Computed values

At the r2SCAN+rVV10 on rev-vdW-DF2 geometries level, an ordered monolayer of the carboxylic acid C8H8O2 (R-COOH → RCOO* + ½ H2, R = benzyl) on clean NiAl(110) surface (packing density 4.33 molecules/nm², 2 per supercell) (remark: this kind of calculation missed its lab check; such changes were mostly too negative) shows a change in work function after coating (Δφ) of -1.78 eV.

At the PBEsol level, the band of the Ta-Cl stretch of Cl bonded to Ta (one mode per cell) at the reacting site after the step O-H* + TaCl5 → O-TaCl4* + HCl on hydroxyl-terminated monoclinic HfO<sub>2</sub>(-111) with 2.3 terminal and 2.3 bridged OH per nm² (in-plane cell area of 1.3 nm²) (remark: such values missed their lab check in r2SCAN+rVV10; the product may have lower forms) shows a harm. freq. of 368 cm-1.